Relaxed structures from a DFT study of As on Ge's site at the 90° Shockley partial in Ge (Fd-3m)

They can include metastable forms and reference structures, such as a clean host or a free molecule. Learned potentials proposed many of the starting structures, and made any amorphous part.

The defect in the dipole's cell (AsGe575, charge +1), relaxed in r2SCAN:
576
Lattice="19.6666 -19.7399 -0.006 21.9507 19.7399 -0.0039 0 0 16.0607" pbc="T T T"
Ge 17.188 -13.556 0.049
Ge 24.105 -13.558 0.039
Ge 19.5 -12.735 0.038
Ge 26.372 -12.69 0.027
Ge 12.457 -10.277 0.035
Ge 19.463 -10.273 -0.007
Ge 14.797 -9.446 -0.001
Ge 32.081 6.057 0.043
Ge 34.414 6.959 0.049
Ge 27.415 9.457 -0.001
Ge 29.753 10.292 0.032
Ge 15.838 12.701 0.031
Ge 22.711 12.747 0.039
Ge 18.105 13.569 0.041
Ge 25.023 13.568 0.049
Ge 21.938 -16.855 0.101
Ge 17.295 -16.016 0.093
Ge 7.799 -6.943 0.057
Ge 10.131 -6.039 0.051
Ge 10.119 -3.516 0.073
Ge 33.176 -3.019 0.108
Ge 5.275 -2.868 0.116
Ge 36.939 2.882 0.106
Ge 9.039 3.029 0.115
Ge 32.099 3.536 0.062
Ge 4.54 3.729 0.101
Ge 18.005 16.021 0.097
Ge 24.92 16.029 0.095
Ge 20.274 16.866 0.104
Ge 39.63 -0.413 0.195
Ge 2.585 0.424 0.203
Ge 4.94 -0.408 0.27
Ge 37.277 0.422 0.26
Ge 32.757 -0.635 0.527
Ge 9.485 0.651 0.549
Ge 30.354 -0.709 1.428
Ge 11.861 0.668 1.491
Ge 25.761 0.437 1.745
Ge 16.444 -0.413 1.762
Ge 23.397 -0.407 1.829
Ge 18.805 0.416 1.824
Ge 29.775 -10.225 1.934
Ge 32.089 -7.09 1.928
Ge 25.225 -6.991 1.937
Ge 20.664 -6.162 1.94
Ge 27.527 -6.192 1.914
Ge 27.577 -3.752 1.868
Ge 20.771 -3.7 1.898
Ge 13.728 -3.628 1.898
Ge 29.897 -3.072 1.876
Ge 16.131 -2.862 1.891
Ge 23.105 -2.859 1.884
Ge 19.095 2.868 1.887
Ge 26.065 2.883 1.889
Ge 12.306 3.05 1.863
Ge 28.466 3.636 1.877
Ge 21.427 3.713 1.897
Ge 14.618 3.756 1.875
Ge 14.677 6.195 1.917
Ge 21.539 6.174 1.941
Ge 16.977 6.999 1.94
Ge 10.12 7.1 1.935
Ge 12.432 10.235 1.939
Ge 22.957 -12.732 2.04
Ge 15.972 -10.269 2.011
Ge 22.917 -10.276 1.993
Ge 18.302 -9.453 1.996
Ge 11.29 -9.42 2.044
Ge 25.208 -9.436 1.98
Ge 18.333 -6.987 1.952
Ge 11.303 -6.909 2.046
Ge 34.36 -6.246 2.039
Ge 13.662 -6.113 1.959
Ge 28.548 6.127 1.961
Ge 7.85 6.256 2.047
Ge 30.907 6.923 2.039
Ge 23.869 7.001 1.95
Ge 16.999 9.444 1.982
Ge 30.92 9.435 2.042
Ge 23.906 9.466 1.996
Ge 19.29 10.286 1.995
Ge 26.236 10.282 2.009
Ge 19.254 12.742 2.042
Ge 18.483 -16.847 2.109
Ge 20.774 -16.017 2.1
Ge 13.675 -13.58 2.066
Ge 20.664 -13.561 2.052
Ge 16.001 -12.741 2.051
Ge 6.587 -6.144 2.07
Ge 34.302 -3.814 2.106
Ge 6.506 -3.669 2.11
Ge 36.525 -2.887 2.111
Ge 8.825 -2.767 2.12
Ge 33.395 2.786 2.105
Ge 5.688 2.896 2.12
Ge 35.714 3.687 2.101
Ge 7.909 3.825 2.111
Ge 26.213 12.755 2.051
Ge 21.546 13.572 2.053
Ge 21.439 16.028 2.103
Ge 23.73 16.858 2.111
Ge 1.472 -0.418 2.205
Ge 40.741 0.43 2.196
Ge 36.173 -0.435 2.293
Ge 6.049 0.444 2.301
Ge 8.429 -0.324 2.486
Ge 33.797 0.349 2.465
Ge 12.926 -0.31 3.574
As 29.251 0.318 3.554
Ge 15.325 0.427 3.745
Ge 19.921 -0.419 3.838
Ge 26.814 -0.432 3.755
Ge 22.273 0.432 3.837
Ge 28.629 -9.448 3.944
Ge 28.63 -7.029 3.926
Ge 30.947 -6.333 3.927
Ge 24.114 -6.151 3.941
Ge 30.959 -3.932 3.905
Ge 17.278 -3.698 3.905
Ge 24.206 -3.691 3.898
Ge 19.639 -2.873 3.901
Ge 26.535 -2.888 3.876
Ge 12.558 -2.76 3.897
Ge 29.65 2.814 3.893
Ge 15.667 2.873 3.875
Ge 22.558 2.886 3.901
Ge 17.985 3.699 3.898
Ge 24.916 3.715 3.903
Ge 11.257 3.933 3.895
Ge 18.089 6.158 3.942
Ge 11.261 6.334 3.931
Ge 13.576 7.036 3.929
Ge 13.579 9.455 3.949
Ge 26.372 -12.691 4.043
Ge 19.463 -10.274 4.009
Ge 26.338 -10.257 3.992
Ge 14.795 -9.449 4.014
Ge 21.775 -9.447 3.996
Ge 14.823 -6.964 3.971
Ge 21.802 -6.987 3.953
Ge 17.177 -6.165 3.954
Ge 25.025 6.18 3.953
Ge 20.399 6.998 3.953
Ge 27.379 6.976 3.968
Ge 20.433 9.458 3.997
Ge 27.414 9.461 4.013
Ge 15.869 10.265 3.995
Ge 22.743 10.286 4.009
Ge 29.753 10.293 4.048
Ge 15.838 12.699 4.047
Ge 21.938 -16.855 4.117
Ge 17.295 -16.017 4.109
Ge 17.188 -13.556 4.065
Ge 24.105 -13.559 4.055
Ge 19.5 -12.735 4.053
Ge 12.454 -10.281 4.051
Ge 7.799 -6.942 4.072
Ge 10.131 -6.039 4.066
Ge 10.118 -3.516 4.088
Ge 33.172 -3.015 4.126
Ge 5.275 -2.868 4.131
Ge 36.939 2.88 4.124
Ge 9.039 3.029 4.131
Ge 32.115 3.52 4.085
Ge 4.54 3.728 4.117
Ge 32.073 6.053 4.061
Ge 34.412 6.952 4.066
Ge 22.711 12.747 4.054
Ge 18.105 13.568 4.057
Ge 25.023 13.568 4.064
Ge 18.006 16.02 4.114
Ge 24.92 16.029 4.11
Ge 20.275 16.866 4.119
Ge 39.629 -0.413 4.211
Ge 2.585 0.424 4.219
Ge 4.94 -0.408 4.285
Ge 37.274 0.421 4.279
Ge 32.735 -0.629 4.536
Ge 9.485 0.651 4.564
Ge 30.367 -0.639 5.511
Ge 11.861 0.668 5.507
Ge 16.444 -0.413 5.777
Ge 23.388 -0.408 5.836
Ge 18.804 0.416 5.84
Ge 25.748 0.439 5.803
Ge 29.775 -10.226 5.95
Ge 32.09 -7.093 5.946
Ge 27.529 -6.192 5.931
Ge 27.582 -3.752 5.898
Ge 20.769 -3.701 5.913
Ge 13.727 -3.628 5.913
Ge 29.89 -3.034 5.867
Ge 16.13 -2.862 5.906
Ge 23.102 -2.859 5.905
Ge 19.095 2.868 5.902
Ge 26.063 2.885 5.906
Ge 12.306 3.05 5.878
Ge 28.466 3.638 5.929
Ge 21.427 3.713 5.914
Ge 14.618 3.756 5.891
Ge 14.677 6.195 5.933
Ge 15.971 -10.27 6.027
Ge 22.917 -10.276 6.009
Ge 18.301 -9.453 6.011
Ge 25.208 -9.435 5.995
Ge 18.332 -6.988 5.967
Ge 25.226 -6.99 5.954
Ge 20.663 -6.163 5.956
Ge 13.662 -6.113 5.974
Ge 28.547 6.129 5.967
Ge 21.539 6.174 5.956
Ge 16.977 6.999 5.956
Ge 23.869 7.001 5.967
Ge 10.12 7.1 5.951
Ge 16.999 9.444 5.998
Ge 23.906 9.466 6.011
Ge 12.432 10.233 5.955
Ge 19.29 10.286 6.01
Ge 26.236 10.282 6.025
Ge 18.483 -16.847 6.125
Ge 20.774 -16.017 6.116
Ge 13.673 -13.583 6.084
Ge 20.664 -13.561 6.067
Ge 15.999 -12.743 6.066
Ge 22.957 -12.732 6.056
Ge 11.29 -9.42 6.06
Ge 11.303 -6.91 6.061
Ge 34.36 -6.246 6.053
Ge 6.587 -6.144 6.085
Ge 34.303 -3.814 6.121
Ge 6.507 -3.669 6.125
Ge 36.525 -2.887 6.126
Ge 8.825 -2.767 6.135
Ge 33.393 2.776 6.139
Ge 5.688 2.896 6.135
Ge 35.711 3.683 6.117
Ge 7.909 3.825 6.127
Ge 7.85 6.256 6.062
Ge 30.906 6.923 6.059
Ge 30.92 9.435 6.056
Ge 19.253 12.742 6.058
Ge 26.212 12.755 6.066
Ge 21.546 13.572 6.068
Ge 21.439 16.028 6.119
Ge 23.729 16.858 6.127
Ge 1.472 -0.418 6.22
Ge 40.741 0.429 6.211
Ge 36.16 -0.438 6.307
Ge 6.049 0.444 6.316
Ge 8.429 -0.324 6.502
Ge 33.777 0.333 6.493
Ge 12.927 -0.31 7.589
Ge 29.26 0.339 7.594
Ge 26.871 -0.42 7.771
Ge 15.325 0.427 7.761
Ge 28.631 -7.026 7.943
Ge 30.944 -6.317 7.935
Ge 30.951 -3.912 7.903
Ge 17.279 -3.697 7.92
Ge 24.213 -3.69 7.915
Ge 19.639 -2.872 7.918
Ge 26.531 -2.865 7.893
Ge 12.558 -2.76 7.913
Ge 19.924 -0.418 7.853
Ge 22.277 0.431 7.856
Ge 29.654 2.781 7.919
Ge 15.667 2.873 7.89
Ge 22.56 2.886 7.917
Ge 17.985 3.699 7.914
Ge 24.918 3.714 7.925
Ge 11.257 3.933 7.911
Ge 11.261 6.334 7.946
Ge 13.576 7.036 7.945
Ge 19.463 -10.274 8.024
Ge 26.339 -10.256 8.008
Ge 14.796 -9.446 8.03
Ge 21.774 -9.447 8.011
Ge 28.629 -9.445 7.96
Ge 14.824 -6.962 7.986
Ge 21.803 -6.987 7.969
Ge 17.178 -6.164 7.969
Ge 24.113 -6.149 7.957
Ge 18.09 6.158 7.958
Ge 25.026 6.179 7.969
Ge 20.399 6.997 7.969
Ge 27.381 6.972 7.984
Ge 13.579 9.455 7.965
Ge 20.433 9.457 8.012
Ge 27.414 9.458 8.026
Ge 15.868 10.266 8.01
Ge 22.744 10.285 8.024
Ge 21.938 -16.855 8.132
Ge 17.293 -16.017 8.124
Ge 17.187 -13.557 8.08
Ge 24.105 -13.559 8.07
Ge 19.499 -12.736 8.068
Ge 26.372 -12.69 8.058
Ge 12.456 -10.278 8.066
Ge 7.799 -6.943 8.087
Ge 10.131 -6.039 8.081
Ge 10.119 -3.516 8.103
Ge 33.173 -3.017 8.14
Ge 5.275 -2.868 8.147
Ge 36.938 2.88 8.14
Ge 9.039 3.029 8.146
Ge 32.095 3.534 8.1
Ge 4.54 3.729 8.132
Ge 32.08 6.056 8.078
Ge 34.412 6.958 8.082
Ge 29.753 10.292 8.063
Ge 15.838 12.7 8.062
Ge 22.711 12.747 8.069
Ge 18.105 13.568 8.072
Ge 25.023 13.568 8.08
Ge 18.005 16.021 8.13
Ge 24.92 16.029 8.126
Ge 20.274 16.866 8.134
Ge 39.625 -0.413 8.223
Ge 2.585 0.424 8.234
Ge 4.94 -0.408 8.3
Ge 37.268 0.42 8.291
Ge 32.725 -0.64 8.572
Ge 9.485 0.651 8.58
Ge 30.349 -0.659 9.511
Ge 11.861 0.668 9.522
Ge 16.445 -0.413 9.793
Ge 25.755 0.429 9.8
Ge 27.527 -6.186 9.945
Ge 20.772 -3.7 9.929
Ge 27.587 -3.746 9.906
Ge 13.728 -3.627 9.928
Ge 29.898 -3.037 9.887
Ge 16.131 -2.862 9.921
Ge 23.104 -2.857 9.918
Ge 23.396 -0.405 9.855
Ge 18.806 0.416 9.856
Ge 19.096 2.868 9.918
Ge 26.073 2.877 9.921
Ge 12.306 3.05 9.893
Ge 28.474 3.645 9.931
Ge 21.428 3.712 9.929
Ge 14.618 3.757 9.906
Ge 14.677 6.196 9.948
Ge 15.972 -10.269 10.042
Ge 22.917 -10.276 10.024
Ge 29.775 -10.225 9.965
Ge 18.302 -9.453 10.026
Ge 25.208 -9.434 10.01
Ge 32.087 -7.085 9.956
Ge 18.333 -6.987 9.982
Ge 25.227 -6.989 9.969
Ge 20.663 -6.162 9.971
Ge 13.663 -6.112 9.989
Ge 28.546 6.129 9.988
Ge 21.54 6.174 9.971
Ge 16.977 7 9.971
Ge 23.87 7.001 9.983
Ge 10.12 7.101 9.966
Ge 16.999 9.445 10.013
Ge 23.906 9.466 10.027
Ge 12.431 10.239 9.968
Ge 19.29 10.286 10.025
Ge 26.236 10.28 10.04
Ge 18.483 -16.847 10.14
Ge 20.773 -16.017 10.13
Ge 13.674 -13.582 10.098
Ge 20.664 -13.561 10.082
Ge 15.999 -12.742 10.081
Ge 22.957 -12.731 10.071
Ge 11.29 -9.419 10.075
Ge 11.304 -6.909 10.076
Ge 34.359 -6.246 10.069
Ge 6.587 -6.145 10.1
Ge 34.302 -3.816 10.135
Ge 6.507 -3.669 10.14
Ge 36.523 -2.885 10.142
Ge 33.388 2.782 10.145
Ge 35.707 3.684 10.132
Ge 7.909 3.825 10.142
Ge 7.85 6.256 10.077
Ge 30.906 6.925 10.073
Ge 30.921 9.435 10.072
Ge 19.253 12.742 10.073
Ge 26.213 12.754 10.08
Ge 21.546 13.572 10.083
Ge 21.438 16.028 10.133
Ge 23.729 16.857 10.142
Ge 8.825 -2.767 10.151
Ge 1.471 -0.418 10.234
Ge 40.739 0.429 10.224
Ge 5.688 2.896 10.15
Ge 36.162 -0.434 10.324
Ge 6.049 0.444 10.331
Ge 8.429 -0.324 10.517
Ge 33.783 0.34 10.505
Ge 12.928 -0.31 11.604
Ge 29.277 0.326 11.599
Ge 26.88 -0.417 11.775
Ge 15.327 0.427 11.776
Ge 30.952 -3.92 11.919
Ge 17.28 -3.697 11.935
Ge 24.216 -3.689 11.928
Ge 19.64 -2.872 11.932
Ge 26.534 -2.862 11.903
Ge 12.559 -2.76 11.928
Ge 19.924 -0.418 11.869
Ge 22.276 0.431 11.868
Ge 29.654 2.774 11.924
Ge 15.668 2.873 11.905
Ge 22.562 2.885 11.932
Ge 17.986 3.699 11.929
Ge 24.921 3.712 11.934
Ge 11.257 3.933 11.926
Ge 19.463 -10.273 12.039
Ge 26.339 -10.256 12.022
Ge 14.796 -9.446 12.044
Ge 21.774 -9.446 12.026
Ge 28.628 -9.444 11.974
Ge 14.825 -6.962 12.002
Ge 21.804 -6.986 11.983
Ge 28.63 -7.026 11.956
Ge 30.945 -6.322 11.954
Ge 17.178 -6.163 11.984
Ge 24.114 -6.147 11.971
Ge 18.09 6.158 11.973
Ge 25.028 6.178 11.984
Ge 11.261 6.335 11.961
Ge 13.575 7.039 11.96
Ge 20.4 6.997 11.984
Ge 27.381 6.976 11.999
Ge 13.577 9.459 11.979
Ge 20.433 9.457 12.028
Ge 27.414 9.46 12.043
Ge 15.868 10.266 12.026
Ge 22.744 10.285 12.04
Ge 21.937 -16.855 12.147
Ge 17.294 -16.016 12.138
Ge 17.188 -13.556 12.095
Ge 24.105 -13.558 12.085
Ge 19.499 -12.735 12.083
Ge 26.372 -12.69 12.073
Ge 12.457 -10.278 12.081
Ge 7.799 -6.943 12.102
Ge 10.131 -6.039 12.096
Ge 10.119 -3.516 12.118
Ge 32.092 3.534 12.11
Ge 4.54 3.729 12.147
Ge 32.08 6.056 12.091
Ge 34.412 6.958 12.096
Ge 29.753 10.293 12.078
Ge 15.838 12.7 12.076
Ge 22.711 12.747 12.085
Ge 18.104 13.569 12.087
Ge 25.023 13.566 12.095
Ge 18.005 16.022 12.143
Ge 24.92 16.028 12.141
Ge 20.274 16.866 12.149
Ge 33.171 -3.018 12.153
Ge 5.275 -2.869 12.162
Ge 39.629 -0.413 12.24
Ge 2.584 0.423 12.248
Ge 36.938 2.881 12.152
Ge 9.039 3.029 12.161
Ge 4.939 -0.409 12.315
Ge 37.276 0.422 12.305
Ge 32.728 -0.639 12.582
Ge 9.486 0.651 12.595
Ge 30.354 -0.659 13.53
Ge 11.861 0.669 13.537
Ge 16.446 -0.413 13.809
Ge 25.755 0.428 13.802
Ge 20.772 -3.7 13.943
Ge 27.587 -3.747 13.916
Ge 13.729 -3.627 13.944
Ge 29.898 -3.037 13.9
Ge 16.132 -2.862 13.937
Ge 23.105 -2.857 13.93
Ge 23.396 -0.405 13.868
Ge 18.808 0.416 13.872
Ge 19.097 2.868 13.933
Ge 26.074 2.876 13.933
Ge 12.306 3.05 13.908
Ge 28.476 3.643 13.935
Ge 21.429 3.712 13.943
Ge 14.618 3.757 13.921
Ge 22.917 -10.276 14.039
Ge 29.775 -10.225 13.979
Ge 18.302 -9.452 14.041
Ge 25.208 -9.434 14.025
Ge 32.087 -7.086 13.974
Ge 18.334 -6.987 13.997
Ge 25.227 -6.989 13.982
Ge 20.664 -6.162 13.986
Ge 27.527 -6.186 13.958
Ge 13.663 -6.112 14.005
Ge 28.547 6.128 14.001
Ge 14.677 6.197 13.962
Ge 21.541 6.173 13.987
Ge 16.977 7 13.986
Ge 23.87 7 13.996
Ge 10.12 7.101 13.981
Ge 16.999 9.445 14.028
Ge 23.906 9.465 14.042
Ge 12.431 10.239 13.985
Ge 19.29 10.286 14.04
Ge 20.774 -16.017 14.146
Ge 13.675 -13.58 14.112
Ge 20.664 -13.561 14.097
Ge 16 -12.741 14.096
Ge 22.957 -12.731 14.086
Ge 15.973 -10.268 14.056
Ge 11.29 -9.419 14.089
Ge 11.304 -6.909 14.091
Ge 34.36 -6.246 14.084
Ge 6.587 -6.145 14.115
Ge 34.303 -3.814 14.146
Ge 35.709 3.686 14.145
Ge 7.849 6.256 14.092
Ge 30.906 6.926 14.085
Ge 30.921 9.435 14.087
Ge 26.237 10.28 14.056
Ge 19.253 12.742 14.088
Ge 26.213 12.754 14.097
Ge 21.546 13.572 14.099
Ge 21.438 16.028 14.148
Ge 18.483 -16.847 14.155
Ge 6.507 -3.669 14.155
Ge 36.524 -2.884 14.156
Ge 8.825 -2.767 14.165
Ge 40.742 0.43 14.241
Ge 33.39 2.785 14.153
Ge 5.688 2.896 14.165
Ge 7.909 3.825 14.157
Ge 23.729 16.858 14.157
Ge 1.472 -0.418 14.25
Ge 36.17 -0.432 14.337
Ge 6.049 0.444 14.346
Ge 8.429 -0.324 14.531
Ge 33.793 0.344 14.507
Ge 12.927 -0.31 15.619
Ge 29.264 0.34 15.605
Ge 26.875 -0.42 15.781
Ge 15.325 0.427 15.79
Ge 30.953 -3.916 15.932
Ge 24.214 -3.69 15.941
Ge 19.64 -2.872 15.947
Ge 26.533 -2.865 15.913
Ge 12.558 -2.76 15.943
Ge 19.927 -0.418 15.886
Ge 22.282 0.431 15.884
Ge 29.659 2.782 15.932
Ge 15.668 2.873 15.92
Ge 22.561 2.885 15.947
Ge 17.985 3.699 15.944
Ge 24.92 3.713 15.943
Ge 11.257 3.933 15.941
Ge 26.339 -10.256 16.037
Ge 21.775 -9.447 16.041
Ge 28.629 -9.445 15.989
Ge 14.825 -6.961 16.017
Ge 21.803 -6.986 15.998
Ge 28.63 -7.026 15.97
Ge 30.944 -6.322 15.972
Ge 17.178 -6.163 16
Ge 24.114 -6.149 15.985
Ge 17.28 -3.697 15.951
Ge 18.09 6.158 15.988
Ge 25.027 6.178 15.999
Ge 11.261 6.334 15.976
Ge 13.576 7.037 15.975
Ge 20.399 6.997 15.998
Ge 27.382 6.971 16.014
Ge 13.578 9.456 15.994
Ge 20.433 9.458 16.042
Ge 15.868 10.266 16.041
Ge 22.744 10.285 16.054
